Calculated properties

Task: estimate the an independent-particle absorption spectrum (r2SCAN, shifted to HSE06's gap) result for BCa2HN2 [Pnma, orthorhombic] (gap: HSE06, wavelength: 589, thickness: 500).
Answer: calculated optical absorption edge minus bandgap 0.79 eV, refractive index at a wavelength of 589 nm 1.99 and birefringence at 589 nm 0.213

Task: estimate the r2SCAN result for O7V3 [C2, monoclinic].
Answer: volumetric mass density 3.98 g/cm³, energy above the lowest-energy combination of other phases 62 meV atom⁻¹, cohesive energy (E_coh) 5.86 eV per atom and density of states at the Fermi level 0.23 per eV per atom
In experiments on O7V3 (C2/c), the density is 3.58 g/cm³.

Task: estimate the r2SCAN result for NbPt(110) surface [Pmmn, orthorhombic].
Answer: surface energy 2.22 J m⁻²

Q: What does r2SCAN+U give for BiNiO3(0001) surface [R3, rhombohedral] (remark: may be polar)?
A: The surface energy is 0.79 J m⁻².

Q: What does r2SCAN+rVV10 give for CHP(0001) surface [R3m, rhombohedral] (remark: may be polar)?
A: The surface energy is 0.50 J m⁻².

Task: estimate the RPBE result for O4SrV2(100) surface [Pmmn, orthorhombic] (slab: large).
Answer: H adsorption energy (RPBE) -0.59 eV

Q: What does r2SCAN give for Li5MgN4Nb [Pmmn, orthorhombic]?
A: The enthalpy of formation is -0.96 eV per atom.

Q: What does r2SCAN+U give for NiTi2O6 [P42/mnm]?
A: The bulk modulus is 234 GPa.

Task: estimate the r2SCAN+rVV10 result for O6Sn5 [P2/c, monoclinic].
Answer: bulk modulus 38 GPa

Q: What does r2SCAN+rVV10 give for CsCuLu2Se3Te [Cmcm, orthorhombic]?
A: The volume per atom is 27.2 Å³ per atom.

Task: estimate the HSE06 result for Ce3N11Si6 [P4bm, tetragonal].
Answer: calculated energy band gap 3.53 eV

Task: estimate the r2SCAN result for STaTi [Pmmn, orthorhombic].
Answer: magnetization M 0.00 μB per atom

Q: What does r2SCAN+rVV10, without spin-orbit coupling, over all directions give for BN [P6_3mc, hexagonal]?
A: The average electron effective mass is 0.50 m_e.

Q: What does r2SCAN give for Nb5O13Rb [Pbcm, orthorhombic]?
A: The enthalpy of formation is -2.88 eV per atom.

Task: estimate the r2SCAN result for Ag3Hg2Mg2Na2S14Tl5(011) surface [C222, orthorhombic].
Answer: surface energy 0.36 J m⁻²

Q: What does r2SCAN give for Pt5Au4B [Cmcm]?
A: The magnetization M is 0.00 μB per atom.

Task: estimate the r2SCAN+rVV10 result for CdF6Sr2 [I4/mmm, tetragonal].
Answer: enthalpy of formation -3.68 eV per atom

Task: estimate the r2SCAN+rVV10 result for Be4HgTe5 [I-4, tetragonal].
Answer: volumetric mass density 5.95 g/cm³, energy above the lowest-energy combination of other phases 19 meV atom⁻¹ and cohesive energy (E_coh) 3.26 eV per atom

Q: What does the study of doping limits (r2SCAN, against HSE06's band edges) give for Bi4Au2O9 [P-421c]?
A: The p-type pinning energy relative to the VBM is 0.98 eV and the n-type dopability limit below the conduction-band minimum (CBM) is 0.98 eV.

Task: estimate the r2SCAN+U+V (U and V by linear response) result for Ba3S5Ti [I4/mcm, tetragonal] (element: Ti).
Answer: largest atomic magnetic moment from r²SCAN+U+V 0.00 μ_B

Q: What does r2SCAN give for Co2MnPt3 [Cmmm, orthorhombic]?
A: The volume per atom is 13.9 Å³ per atom.

Q: What does r2SCAN give for B4InMo4 [Pmmn, orthorhombic]?
A: The magnetization M is 0.00 μB per atom.

Q: What does r2SCAN+U give for Al2GeNiO6 [R3, rhombohedral] (remark: the magnetic order is undecided)?
A: The magnetization M is 0.00 μB per atom.

Task: estimate the r2SCAN result for Fe6ScSn6 [P6/mmm, hexagonal].
Answer: bulk modulus 107 GPa

Task: estimate the r2SCAN result for Cs4Cd6S9 [P-1].
Answer: volumetric mass density 4.35 g/cm³, energy above the lowest-energy combination of other phases 30 meV atom⁻¹ and cohesive energy (E_coh) 2.87 eV per atom

Q: What does r2SCAN give for PdAgAu [Imm2]?
A: The volume per atom is 16.5 Å³ per atom.

Task: estimate the r2SCAN result for HfNaPd6 [P4/mmm, tetragonal].
Answer: volume per atom 15.8 Å³ per atom

Q: What does r2SCAN give for SrMgHf2O6 [P42/nmc]?
A: The enthalpy of formation is -3.50 eV per atom.

Task: estimate the r2SCAN+U result for CeO4Ti [I4_1/a, tetragonal].
Answer: enthalpy of formation -3.51 eV per atom

Task: estimate the r2SCAN result for alpha-BaO8P2Ti.
Answer: rigidity modulus 46 GPa and elastic modulus (E) 113 GPa

Task: estimate the HSE06 result for Cr2Mg3O9 [Cmcm, orthorhombic].
Answer: calculated minimum direct band gap 4.04 eV

Task: estimate the r2SCAN result for NaLi3WO5 [P-1].
Answer: volume per atom 9.9 Å³ per atom